DFT results

Zn3HgBeSe5 (space group C2), ordered, space group Imm2, 40% unlike pairs by HLE17 → theoretical band gap Eg 1.57 eV
ordered In0.75Ga0.25Sb (space group I-42m), -1% uniaxial strain parallel to [110] by HSEsol → theoretical band gap Eg 0.21 eV
CuAu5Ag (space group Imm2) by EV93 → theoretical band gap Eg 0.00 eV
Sr4Al5La (space group P4/mmm) by DFT-HSE06 → theoretical band gap Eg 0.00 eV
LiNbO3-type ZnSnO3 (space group R3c), +1.5% biaxial strain in the (11-20) plane, other dimensions held by DFT-PBEsol → theoretical band gap Eg 0.99 eV [experiment: unstrained ZnSnO3 (R3c): band gap = 3.4 eV]
Ag6AuCuSc4 (space group I4mm) by DFT-HSE06 → theoretical band gap Eg 0.00 eV
WV4 (space group R-3m), at p = 4.5 GPa by DFT-r2SCAN → theoretical band gap Eg 0.00 eV
ordered Na0.8Li0.2I (space group R-3m) by mBJ → theoretical band gap Eg 5.48 eV
Al7NiRh2Ru4 (space group C2/m) by DFT-PBEsol → theoretical band gap Eg 0.00 eV
Sn2Pt5 (space group P4/mmm) by DFT-HSE06 → theoretical band gap Eg 0.00 eV
CuV3Sc2 (space group R-3m) by DFT-r2SCAN → theoretical band gap Eg 0.00 eV
Ga2Ru (space group Fddd), +1% equibiaxial strain in (001), other strain components zero by DFT-HSE06 → theoretical band gap Eg 0.62 eV [experiment: unstrained Ga2Ru (Fddd): optical gap = 0.85 eV (300 K, direct)]